Ru at the Σ13 (510)[001] symmetric tilt grain boundary in bcc Mo, substituting for Mo, 3.95 solute atoms per nm² by r²SCAN -> closest Ru-Mo approach 2.54 Å, minimum Ru-Ru distance 3.15 Å, net atomic charge of the Ru solute from Bader analysis -0.83 e, expansion normal to the boundary relative to the clean boundary -0.08 Å